First-principles data

r2SCAN gives the chlorine-on-oxygen substitutional defect in InGaZnO4 (amorphous, 3 K/ps cooling) (charge -1, as a chloride ion, with two electrons trapped near it, with Cl bonded to Zn at 2.30 Å, Ga at 2.31 Å) (remark: a learned potential made the glass) a highest harmonic frequency from a partial Hessian of the defect atoms only of 286 cm⁻¹ and a Bader partial charge on that chlorine of -0.65 e.